DFT results

IrSe$_2$F (space group C2/m), 193Ir Mössbauer parameters by r2SCAN meta-GGA → iridium quadrupole splitting Δ -3.91 mm/s, electric field gradient V$_{zz}$ at Ir -23.9 ×10²¹ V/m², Ir quadrupolar asymmetry parameter η$_Q$ 0.62
Nb2IrSi2 (space group C2/m), 193Ir Mössbauer spectrum by r2SCAN meta-GGA → iridium quadrupole splitting Δ 1.91 mm/s, electric field gradient V$_{zz}$ at Ir 11.5 ×10²¹ V/m², Ir quadrupolar asymmetry parameter η$_Q$ 0.71
MgIrZnSi (space group P6$_3$mc), 193Ir Mössbauer parameters by r2SCAN meta-GGA → iridium quadrupole splitting Δ -0.64 mm/s, electric field gradient V$_{zz}$ at Ir -4.13 ×10²¹ V/m², Ir quadrupolar asymmetry parameter η$_Q$ 0.00
Na$_2$LiIrH$_6$ (space group P$\bar{3}$m1), 193Ir Mössbauer parameters by r2SCAN meta-GGA → iridium quadrupole splitting Δ 0.33 mm/s, electric field gradient V$_{zz}$ at Ir 2.13 ×10²¹ V/m², Ir quadrupolar asymmetry parameter η$_Q$ 0.00
MgAu$_2$Sb (space group P4/mmm), 197Au Mössbauer parameters by r2SCAN meta-GGA → gold quadrupole splitting Δ -2.31 mm/s, electric field gradient V$_{zz}$ at Au -21.8 ×10²¹ V/m², Au quadrupolar asymmetry parameter η$_Q$ 0.02
Y$_3$AuSn$_3$ (space group C2/m), 197Au Mössbauer parameters by r2SCAN meta-GGA → gold quadrupole splitting Δ 0.80 mm/s, electric field gradient V$_{zz}$ at Au 7.34 ×10²¹ V/m², Au quadrupolar asymmetry parameter η$_Q$ 0.41
EuIrIn4 (space group Pmma), 193Ir Mössbauer spectrum by r2SCAN meta-GGA → iridium quadrupole splitting Δ 0.14 mm/s, electric field gradient V$_{zz}$ at Ir 0.88 ×10²¹ V/m², Ir quadrupolar asymmetry parameter η$_Q$ 0.47
La2IrZnIn (space group P21/m), 193Ir Mössbauer spectrum by r2SCAN meta-GGA → iridium quadrupole splitting Δ 4.76 mm/s, electric field gradient V$_{zz}$ at Ir 27.7 ×10²¹ V/m², Ir quadrupolar asymmetry parameter η$_Q$ 0.85
HoAu$_3$Al$_7$ (space group R$\bar{3}$c), 197Au Mössbauer parameters by r2SCAN meta-GGA → gold quadrupole splitting Δ -0.71 mm/s, electric field gradient V$_{zz}$ at Au -6.02 ×10²¹ V/m², Au quadrupolar asymmetry parameter η$_Q$ 0.85
LaCoIrP$_2$ (space group I$\bar{4}$m2), 193Ir Mössbauer parameters by r2SCAN meta-GGA → iridium quadrupole splitting Δ 0.47 mm/s, electric field gradient V$_{zz}$ at Ir 3.00 ×10²¹ V/m², Ir quadrupolar asymmetry parameter η$_Q$ 0.15
Ca3AuSn3 (space group C2/m), 197Au Mössbauer spectrum by r2SCAN meta-GGA → gold quadrupole splitting Δ 1.90 mm/s, electric field gradient V$_{zz}$ at Au 17.8 ×10²¹ V/m², Au quadrupolar asymmetry parameter η$_Q$ 0.21
LiIr(SO$_4$)$_2$ (space group C2/m), 193Ir Mössbauer parameters by r2SCAN meta-GGA → iridium quadrupole splitting Δ 0.90 mm/s, electric field gradient V$_{zz}$ at Ir 5.29 ×10²¹ V/m², Ir quadrupolar asymmetry parameter η$_Q$ 0.82
AuSb$_2$P (space group Cm), 197Au Mössbauer parameters by r2SCAN meta-GGA → gold quadrupole splitting Δ 1.60 mm/s, electric field gradient V$_{zz}$ at Au 13.3 ×10²¹ V/m², Au quadrupolar asymmetry parameter η$_Q$ 0.94
CoIr$_2$ (space group Immm), 193Ir Mössbauer parameters by r2SCAN meta-GGA → iridium quadrupole splitting Δ -0.69 mm/s, electric field gradient V$_{zz}$ at Ir -4.07 ×10²¹ V/m², Ir quadrupolar asymmetry parameter η$_Q$ 0.80
La$_3$Pt$_8$Au (space group R3m), 197Au Mössbauer parameters by r2SCAN meta-GGA → gold quadrupole splitting Δ -0.40 mm/s, electric field gradient V$_{zz}$ at Au -3.80 ×10²¹ V/m², Au quadrupolar asymmetry parameter η$_Q$ 0.00
Ba3IrO6 (space group P4/mnc), 193Ir Mössbauer spectrum by r2SCAN meta-GGA → iridium quadrupole splitting Δ 0.85 mm/s, electric field gradient V$_{zz}$ at Ir 5.50 ×10²¹ V/m², Ir quadrupolar asymmetry parameter η$_Q$ 0.02
Y$_{11}$Au$_4$In$_9$ (space group Cmmm), 197Au Mössbauer parameters by r2SCAN meta-GGA → gold quadrupole splitting Δ 1.25 mm/s, electric field gradient V$_{zz}$ at Au 11.4 ×10²¹ V/m², Au quadrupolar asymmetry parameter η$_Q$ 0.45
FeAuAl2 (space group P4/mmm), 197Au Mössbauer spectrum by r2SCAN meta-GGA → gold quadrupole splitting Δ -1.16 mm/s, electric field gradient V$_{zz}$ at Au -10.9 ×10²¹ V/m², Au quadrupolar asymmetry parameter η$_Q$ 0.00
AuSn$_4$Sb (space group Cmcm), 197Au Mössbauer parameters by r2SCAN meta-GGA → gold quadrupole splitting Δ -0.89 mm/s, electric field gradient V$_{zz}$ at Au -8.30 ×10²¹ V/m², Au quadrupolar asymmetry parameter η$_Q$ 0.22
La$_4$AuGa$_3$ (space group Pmm2), 197Au Mössbauer parameters by r2SCAN meta-GGA → gold quadrupole splitting Δ 2.19 mm/s, electric field gradient V$_{zz}$ at Au 19.9 ×10²¹ V/m², Au quadrupolar asymmetry parameter η$_Q$ 0.46
Y$_2$IrPtGa$_4$ (space group Amm2), 193Ir Mössbauer parameters by r2SCAN meta-GGA → iridium quadrupole splitting Δ 1.75 mm/s, electric field gradient V$_{zz}$ at Ir 11.1 ×10²¹ V/m², Ir quadrupolar asymmetry parameter η$_Q$ 0.35
Ba$_2$AgAuSb$_2$ (space group P$\bar{6}$m2), 197Au Mössbauer parameters by r²SCAN+rVV10 → gold quadrupole splitting Δ 4.39 mm/s, electric field gradient V$_{zz}$ at Au 41.4 ×10²¹ V/m², Au quadrupolar asymmetry parameter η$_Q$ 0.00
Y$_2$Ir$_2$Al$_3$ (space group C2/m), 193Ir Mössbauer parameters by r2SCAN meta-GGA → iridium quadrupole splitting Δ 2.99 mm/s, electric field gradient V$_{zz}$ at Ir 17.2 ×10²¹ V/m², Ir quadrupolar asymmetry parameter η$_Q$ 0.91
Sr$_4$Au$_2$N (space group I4/mmm), 197Au Mössbauer parameters by r2SCAN meta-GGA → gold quadrupole splitting Δ 0.93 mm/s, electric field gradient V$_{zz}$ at Au 8.73 ×10²¹ V/m², Au quadrupolar asymmetry parameter η$_Q$ 0.00
Ca2YAu2 (space group P4/mbm), 197Au Mössbauer spectrum by r2SCAN meta-GGA → gold quadrupole splitting Δ -0.97 mm/s, electric field gradient V$_{zz}$ at Au -8.48 ×10²¹ V/m², Au quadrupolar asymmetry parameter η$_Q$ 0.69
Ti6Nb5Au (space group Immm), 197Au Mössbauer spectrum by r2SCAN meta-GGA → gold quadrupole splitting Δ -0.12 mm/s, electric field gradient V$_{zz}$ at Au -1.07 ×10²¹ V/m², Au quadrupolar asymmetry parameter η$_Q$ 0.69
La2RuAu (space group P2/m), 197Au Mössbauer spectrum by r2SCAN meta-GGA → gold quadrupole splitting Δ 0.40 mm/s, electric field gradient V$_{zz}$ at Au 3.44 ×10²¹ V/m², Au quadrupolar asymmetry parameter η$_Q$ 0.79
Sc$_2$PtCu$_2$AuAl$_2$ (space group P$\bar{4}$m2), 197Au Mössbauer parameters by r2SCAN meta-GGA → gold quadrupole splitting Δ -0.16 mm/s, electric field gradient V$_{zz}$ at Au -1.50 ×10²¹ V/m², Au quadrupolar asymmetry parameter η$_Q$ 0.00
PdAu$_2$Bi (space group Pmmn), 197Au Mössbauer parameters by r2SCAN meta-GGA → gold quadrupole splitting Δ 1.31 mm/s, electric field gradient V$_{zz}$ at Au 12.3 ×10²¹ V/m², Au quadrupolar asymmetry parameter η$_Q$ 0.22
Ca5Pt4Au (space group P4/mmm), 197Au Mössbauer spectrum by r2SCAN meta-GGA → gold quadrupole splitting Δ -0.06 mm/s, electric field gradient V$_{zz}$ at Au -0.53 ×10²¹ V/m², Au quadrupolar asymmetry parameter η$_Q$ 0.00
Pd2AuGa8 (space group C2/m), 197Au Mössbauer spectrum by r2SCAN meta-GGA → gold quadrupole splitting Δ -1.33 mm/s, electric field gradient V$_{zz}$ at Au -12.4 ×10²¹ V/m², Au quadrupolar asymmetry parameter η$_Q$ 0.25
Ca2NiAuN (space group P4/mmm), 197Au Mössbauer spectrum by r2SCAN meta-GGA → gold quadrupole splitting Δ -1.11 mm/s, electric field gradient V$_{zz}$ at Au -10.5 ×10²¹ V/m², Au quadrupolar asymmetry parameter η$_Q$ 0.00